DFT results

formula & space group & theory & result & lab value \\
\hline
C & Fd-3m & r2SCAN & modulus of rigidity (G) 548.4 GPa; Young's modulus 1171 GPa & shear modulus = 533.4 GPa (diamond), Young's modulus = 1000 GPa (diamond, type IIa) \\
CaNi4P3 & P4/mmm & r2SCAN & K0 146 GPa & - \\
InPd4Si & Pmc2_1 & r2SCAN & magnetic moment 0.0 μ_B/atom & - \\
tetragonal silver indium sulfide & - & DD-r2SCANH with spin-orbit coupling & Eg^dir − Eg (DD-r2SCANH) 0.00 eV & - \\
MnCrSi2 & P2_1 & r2SCAN+DMFT at 600 K with a fixed double counting, paramagnetic & band gap of the paramagnetic state from DMFT 0.0 eV; maximum DMFT instantaneous local moment √⟨m_z²⟩ 2.00 μ_B; largest long-lived local moment along one axis in paramagnetic DMFT 0.64 μ_B & - \\
bismuth ruthenate pyrochlore & - & r2SCAN & modulus of rigidity (G) 87 GPa; Young's modulus 226 GPa & - \\
ThHg2Sn & Fm-3m & r2SCAN & theoretical density 12.23 g/cm^3; formation energy with respect to competing phases 148 meV/atom; E_coh 2.76 eV atom⁻¹; DOS(EF) 0.42 per eV per atom & - \\
ordered Zr0.75Ti0.25N & R-3m & r2SCAN & theoretical density 6.86 g/cm^3; formation energy with respect to competing phases 48 meV/atom; E_coh 7.02 eV atom⁻¹; DOS(EF) 0.34 per eV per atom & - \\